Simulation summary

| Crystal | Case | Method | Remark | Net Bader charge per area of the lower IrAl [e/nm²] | Net Bader charge per area of the TiN [e/nm²] | Net Bader charge per area of the upper IrAl [e/nm²] |
|---|---|---|---|---|---|---|
| CsCl-type IrAl(110) / 4 atomic planes of rock-salt TiN(001) / CsCl-type IrAl(110) junction | bottom-up layer order, 7:10:7 surface meshes in the common cell, largest strain 0.6%, in-plane misorientation of close-packed rows 9° between layers 1 and 2 and 9° between layers 2 and 3 | r2SCAN meta-GGA | an idealized interface | -1.6 | 3.1 | -1.6 |